When the gas-phase reaction BiH2Cl → BiH + HCl is calculated with r2SCAN-D4//PBE0-D3(BJ) (remark: not checked against measurements; spin-orbit coupling is treated only roughly), the ΔrH(298 K) is 73.6 kJ/mol.
When an In atom (bonded to 5 O; 3.08 Å from the defect) at an O vacancy (charge +2; the missing O was bonded to 3 In and 1 Ga; nearest metals In at 2.2 Å, In at 2.3 Å, In at 2.4 Å, Ga at 2.4 Å and In at 3.1 Å) in amorphous oxide with a metal composition of In:Ga:Zn = 4:1:1 is calculated with r2SCAN meta-GGA (remark: such values missed their lab check, which had only other elements; a learned potential made the glass; the sign means little, as η is near 1), the ¹¹⁵In quadrupolar coupling constant C_Q is 115 MHz and the quadrupolar asymmetry parameter ηQ is 1.
We ran ωB97M-V/SMD//B3LYP-D4 with no outer waters on aqueous [RuO2(H2O)4]²⁺ (octahedral, triplet) and found that its energy of the highest occupied molecular orbital is -11.334 eV, its LUMO level (possibly a diffuse orbital) is -2.818 eV, its solvation energy from a continuum solvent model is -1063.4 kJ/mol and its molecular dipole moment referenced to the center of mass is 14.30 D.
We ran HSE06-D3//r2SCAN+rVV10 on trifluoroacetylacetone (enol) adsorbed on amorphous HfO2 with 6.7 OH per nm² (coverage 0.84 × 10¹⁴ cm⁻², molecular state) (remark: not checked against measurements; one small patch, and a learned potential made the glass; at best metastable, as a reacted form is lower in r2SCAN+rVV10) and found that its Ead (negative values indicate attraction to the surface) is -1.32 eV.
When the removal of one surface atom as H2O(g) on rearranged form of amorphous InGaZnO4 with OH, after adsorbing 3.4 HCl per nm² (1.16 nm² cell) is calculated with r2SCAN+rVV10 (remark: not checked against measurements; a rebuilt layer, which a real surface needn't reach; an upper bound; one patch of a glass that a learned potential made), the removal energy of the most easily removed site found, with surface species providing any ligands is 0.96 eV.
We ran PBEsol + defect scattering theory on Ni-site Cu (CuNi) in cubic NiSi₂ in #225 (remark: not checked against measurements; the real crystal may never be dilute in its defects) and found that its Δρ0/c in the dilute limit is 1.13 μΩ cm per at.%.
When polar orthorhombic (Pca21) ZrO2 with B on 12.5% of the cation sites and compensating vacancies on 3.12% of the O sites (stress-free, one quasi-random Zr28B4O62 cell, uniform polarization reversal with oxygen crossing the cation planes, through Pbcm) is calculated with r2SCAN+rVV10 (remark: not checked against measurements; the polar phase is strongly distorted), the energy barrier to polarisation reversal, ΔEb is 211.8 meV per formula unit, the relative energy of the reversed state (initial state = 0, dopants not redistributed) is -4.6 meV per formula unit and the Ps along c (ΔP/2) is 79.4 μC cm⁻².
When MoCl5 adsorbed on a full inhibitor layer of butyl(dimethylamino)dimethylsilane (bound by SiMe2(nBu)(NMe2) + H* → SiC6H15* + C2H7N; 2.1 per nm²), less one molecule per cell, on amorphous SiO₂ film surface with an areal OH density of 4.1/nm² (10 Pa gas pressure, 1.45 nm² cell) is calculated with transition-state theory on r2SCAN+rVV10 (remark: not checked against measurements; one patch of a glass that a learned potential made; the slab has a lower form; with estimated vibrations), the lg θeq for molecular adsorption at 400 °C, with no reactions considered is -8.5.
We ran ωB97M-V//ωB97X-D3(BJ) on gaseous WF2(NH2)⁺ (triplet, cation of: amidodifluorotungsten) (remark: the singlet is spin-contaminated, so the true gap may differ much; a ground state's spin is unsure) and found that its ΔE(triplet → singlet) excluding zero-point energy is -0.02 eV.
When a supported Al_5 cluster on Ru(0001) with a quarter-monolayer (2×2) adlayer of hcp-site O (energetically preferred flat adsorption geometry) is calculated with r2SCAN+rVV10 (remark: the slab's magnetism may be an artefact), the shortest Al-Al internuclear distance in the cluster is 2.66 Å, the d_min(O_surf) is 1.81 Å, the cluster charge by Bader (QTAIM) partitioning is 5.46 e, the ms of the cluster (Hirshfeld, net) is 0.0 μB and the adhesion energy of the cluster to the support, without cluster relaxation energy (positive = attractive) is 12.31 eV.
When the reaction in which HO₂⁻ in water oxidizes the silicon–silicon bond of the Si model cluster SiH₂(SiH₃)-SiH₃ (3 more waters included explicitly, 1 mol dm⁻³ etchant, oxidation proceeds stepwise) is calculated with B3LYP-D4/C-PCM (remark: this method missed its lab check), the rise in G at 25 °C evaluated between the same two points as the ωB97M-V barrier is 59.0 kJ/mol.
When a Zn atom (bonded to 4 O at 1.91 to 2.05 Å) in amorphous oxide with a metal composition of In:Ga:Zn = 3:1:2 (quenched sample no. 7, free of defects) is calculated with r2SCAN meta-GGA (remark: such values missed their lab check; a learned potential made the glass), the ⁶⁷Zn quadrupole coupling constant (C_Q) is 32.6 MHz and the quadrupolar asymmetry parameter ηQ is 0.24.